[r²SCAN] rock-salt YAs (Fm-3m): absolute Raman scattering efficiency of the strongest line = 0 ×10⁻⁹ per cm per sr, spectrally integrated Raman efficiency (all bands) = 0 ×10⁻⁹ per cm per sr
[r²SCAN] L12 ScIr3: absolute Raman scattering efficiency of the strongest line = 0 ×10⁻⁹ per cm per sr, spectrally integrated Raman efficiency (all bands) = 0 ×10⁻⁹ per cm per sr
[r²SCAN] La3Ga (Pm-3m): absolute Raman scattering efficiency of the strongest line = 0 ×10⁻⁹ per cm per sr, spectrally integrated Raman efficiency (all bands) = 0 ×10⁻⁹ per cm per sr
[r²SCAN] CsCl-type LaIn: absolute Raman scattering efficiency of the strongest line = 0 ×10⁻⁹ per cm per sr, spectrally integrated Raman efficiency (all bands) = 0 ×10⁻⁹ per cm per sr
[r²SCAN] CoNi7 (Fm-3m): absolute Raman scattering efficiency of the strongest line = 0 ×10⁻⁹ per cm per sr, spectrally integrated Raman efficiency (all bands) = 0 ×10⁻⁹ per cm per sr
[r²SCAN] CsCl-type CaPd: absolute Raman scattering efficiency of the strongest line = 0 ×10⁻⁹ per cm per sr, spectrally integrated Raman efficiency (all bands) = 0 ×10⁻⁹ per cm per sr
[r²SCAN] L12-ordered Mn3Ir: absolute Raman scattering efficiency of the strongest line = 0 ×10⁻⁹ per cm per sr, spectrally integrated Raman efficiency (all bands) = 0 ×10⁻⁹ per cm per sr
[r²SCAN] L12 TmAl3: absolute Raman scattering efficiency of the strongest line = 0 ×10⁻⁹ per cm per sr, spectrally integrated Raman efficiency (all bands) = 0 ×10⁻⁹ per cm per sr
[r²SCAN] Pt7Cu (Fm-3m): absolute Raman scattering efficiency of the strongest line = 0 ×10⁻⁹ per cm per sr, spectrally integrated Raman efficiency (all bands) = 0 ×10⁻⁹ per cm per sr
[r²SCAN] AlTi3N4 (Pm-3m): absolute Raman scattering efficiency of the strongest line = 0 ×10⁻⁹ per cm per sr, spectrally integrated Raman efficiency (all bands) = 0 ×10⁻⁹ per cm per sr
[r2SCAN+rVV10 and r2SCAN] rock-salt PbTe: absolute Raman scattering efficiency of the strongest line = 0 ×10⁻⁹ per cm per sr, spectrally integrated Raman efficiency (all bands) = 0 ×10⁻⁹ per cm per sr, average ion-clamped dielectric constant = 23.45; vs experiment: electronic permittivity = 32.8 (low temperature)
[r²SCAN] Sc3PbC (Pm-3m): absolute Raman scattering efficiency of the strongest line = 0 ×10⁻⁹ per cm per sr, spectrally integrated Raman efficiency (all bands) = 0 ×10⁻⁹ per cm per sr
[r²SCAN] TiTaC2 (P4/mmm): absolute Raman scattering efficiency of the strongest line = 0 ×10⁻⁹ per cm per sr, spectrally integrated Raman efficiency (all bands) = 0 ×10⁻⁹ per cm per sr
[r²SCAN] L10 CuAu (P4/mmm): absolute Raman scattering efficiency of the strongest line = 0 ×10⁻⁹ per cm per sr, spectrally integrated Raman efficiency (all bands) = 0 ×10⁻⁹ per cm per sr
[r²SCAN] ErPt3 (Pm-3m): absolute Raman scattering efficiency of the strongest line = 0 ×10⁻⁹ per cm per sr, spectrally integrated Raman efficiency (all bands) = 0 ×10⁻⁹ per cm per sr
[r2SCAN+U] cubic NiO: absolute Raman scattering efficiency of the strongest line = 0 ×10⁻⁹ per cm per sr, spectrally integrated Raman efficiency (all bands) = 0 ×10⁻⁹ per cm per sr
[r²SCAN] Gd3AlO (Pm-3m): absolute Raman scattering efficiency of the strongest line = 0 ×10⁻⁹ per cm per sr, spectrally integrated Raman efficiency (all bands) = 0 ×10⁻⁹ per cm per sr